[PBEsol] hexagonal Mg3Rh2NiIn3 (space group P-62m), Ni_Rh^{0} defect, simulation box of 27 atoms: DOS within ~0.4 eV of E_F = 0.476 states/eV per atom
[PBEsol] MgLa4Cu (space group P4/mmm), (110) surface, 10.4 Å film: γ_surf = 0.87 J m-2
[PBEsol] Ba2MnO4 (space group I4/mmm), Rb substituting for Ba, 1 in 10 (remark: not the ground state): substitutional energy = 3.72 eV
[PBEsol] monoclinic indium vanadate (space group C2/m), Hf_V defect (site 1 of 2), substitution level 1/4 (remark: doubtful: it relaxed to a cell whose proportions differ from the given one's by over 8%): substitutional energy = 0.18 eV
[r2SCAN] cubic MnPtCuAl (space group F-43m): ΔH_f = -0.61 eV atom⁻¹
[PBEsol] orthorhombic La2CoPtGe4 (space group Amm2), (110) slab, film thickness 4.6 Å: DOS within ~0.2 eV of E_F = 0.770 states/eV per atom
[PET-OMat-S (machine-learned potential)] Mn3Ni (space group I4/mmm): G_VRH = 78.98 GPa, E_VRH = 190.0 GPa, single-crystal elastic constant C11 = 156.8 GPa, single-crystal elastic constant C12 = 68.32 GPa, single-crystal elastic constant C13 = 86.52 GPa, single-crystal elastic constant C33 = 167.7 GPa
[PET-OMat-S+D3(BJ) (machine-learned potential)] monoclinic bismuth selenoiodide (BiSeI) (space group P2_1/m): G_VRH = 7.78 GPa, E_VRH = 20.29 GPa, Poisson's ratio (Hill) = 0.304
[optPBE-vdW] tetragonal Ta6Mo (space group I4/mmm): DOS within ~0.2 eV of E_F = 1.251 states/eV per atom
[r2SCAN+SOC] monoclinic Ca2Pd3Sb2 (space group C2/m), Sb_Ca^{0} defect, 28-site supercell, all Δμ = 0 relative to the elemental phases (remark: doubtful: it includes the strain energy of another functional's geometry): defect formation energy = 1.91 eV
[HSE06] orthorhombic MnFe4Ni (space group Amm2), (010) slab, film thickness 7.1 Å (remark: doubtful: it includes the strain energy of another functional's geometry): γ_surf = 1.72 J m-2
[r2SCAN] MgCN2 (space group P63/mmc), B substituting for C, 12.5% B: net magnetic moment of the simulation cell (spin only) = 0.978 μB, maximum spin magnetic moment on a single atom = 0.177 μB